| crystal | case | functional | volume per atom [Å3/atom] |
|---|---|---|---|
| cubic SrHfO3 | +0.8% uniaxial strain along [110] | SevenNet-0 (machine-learned potential) | 14.3 |